With PBEsol, we obtain for YCuSnS3 [Ama2, #40] a V/N of 20.7 Å³ per atom. With r2SCAN, we obtain for Pb8Sn2Se3S3Te4 [Amm2, #38] (remark: doubtful: the cell and its end members may not have kept one structure) an energy relative to the composition-weighted average of Pb4SnSe3Te2 and Pb4SnS3Te2 in their I4mm forms of 5.443 meV per atom. With r2SCAN, we obtain for a substitutional Se impurity at the Te site in Sr2TeH2 [I4/mmm, #139] (1 in 9) a lattice parameter a of 4.149 Å, a c lattice constant of 13.01 Å, a doped-site bond distance d_avg, averaged over the 8 nearest neighbours of 3.452 Å and a volumetric strain based on volume per atom of -1.108 %. Calculations on a substitutional Li impurity at the Mg site in MgSO4 (magnesium sulphate) [Pmn21, #31] (1 in 4) with DD-r2SCANH yield a calculated largest gap near E_F of 7.820 eV, a net magnetic moment of the simulation cell (spin only) of 1 μB and a largest atomic spin magnetic moment of 0.502 μB. Calculations on TiSi3C4 [Amm2, #38] with PBEsol+DMFT yield a largest persistent d-electron local moment in the paramagnet of 0.032 μB and a largest instantaneous d-shell moment m_inst of 1.437 μB. Calculations on the (10-10) surface of GaAl2As3 [P63mc] (10.4 Å film) with HSE06 yield an average nearest-neighbor distance of 2.419 Å, a film thickness measured between the outermost atomic centers of 8.621 Å and a minimum interatomic distance of 2.351 Å. Calculations on a (001)-oriented IrCo surface [I41/amd, #141] (7.4 Å film) with rVV10 (remark: doubtful: it includes the strain energy of another functional's geometry) yield a surface energy γ of 3.08 J m⁻². With LDA, we obtain for a (010)-oriented Mg2Zn2Se3Te surface [Cm, #8] (10.4 Å film) (remark: doubtful: it includes the strain energy of another functional's geometry) a surface energy γ of 0.48 J m⁻². With LDA, we obtain for the (001) facet of AgNiO2 (silver nickelate) [C2/c, #15] (7.4 Å film) (remark: doubtful: it includes the strain energy of another functional's geometry) a surface energy γ of 1.04 J m⁻². With HISS, we obtain for the (110) facet of SrCO3 (strontium carbonate) [Ama2, #40] (5.4 Å film) a conduction band minimum below the vacuum level of 1.74 eV. With PET-OMAD-S (machine-learned potential), we obtain for a neutral Ir-on-Mo antisite in Ti4MoIr3 [I4/mmm] (32-atom cell, from the pure elements) a defect formation energy of -0.21 eV. With OFR2, we obtain for a neutral vanadium self-interstitial in Mo3VS6Se2 [Cm, #8] (24-atom cell, from the pure elements) (remark: doubtful: it includes the strain energy of another functional's geometry) a defect formation energy of -0.79 eV.